DFT-PBEsol run on amorphous SiO2 with 4.1 OH per nm², band of the N-C stretch of CH3 bonded to N (mixed with the N-C stretch of CH2 bonded to C and N; the higher in wavenumber of 2 such; one mode per cell) at the reacting site before the step (O)2Hf(NEtMe)2* + H2O → (O)2Hf(NEtMe)(OH)* + HNEtMe (earlier: Hf(NEtMe)4 binds at O-H and loses NEtMe as HNEtMe, then the grafted group loses NEtMe as HNEtMe to another O-H), 1.5 nm² cell (remark: one small patch, and a learned potential made the glass) finished: avg. bond length (stretching bonds) = 1.445 Å
r2SCAN with HSE06 band edges run on InN, Ir at the In position (Ir_In) (remark: this method missed its lab check) finished: lowest charge state that is stable = 0.00 e
DFT-r2SCAN run on MoP (P-6m2, No. 187), O diffusing interstitially (remark: not checked against measurements) finished: activation energy for migration in the (001) plane neglecting zero-point energy = 2.33 eV, (001) in-plane migration barrier with zero-point correction = 2.32 eV
HSE06 ΔSCF on r2SCAN+rVV10 geometries run on aminated m-HfO₂(001) with 3.8 bridging NH₂/nm² and 3.8 bridging OH/nm², surface Hf atom (bonded to 5 O and N, and to O of the adsorbate; 1.2 Å below the adsorbate-free surface's top heavy atom) beside the adsorbed product of the step N-H* + MoO2Cl2 → N-MoO2Cl* + HCl, coverage 0.95 × 10¹⁴ cm⁻² (remark: its lab check passed, but had no case like this; the surface is metastable, as it has a lower form; the product may have lower forms; less sure for a transition metal in a compound) finished: Hf 4f7/2 core-level shift with respect to the substrate line = -0.06 eV